Simulation summary

Ru₂Co₂NiAl₅ [Amm2] / MACE-MPA-0 (machine-learned potential) (remark: without LO-TO splitting) / highest phonon wavenumber at q = 0 (without LO–TO splitting): 369 cm⁻¹
Ca₃FeN₃ (001) [Cmcm], 5.0 Å film / PBEsol / E_surf: 0.86 J/m^2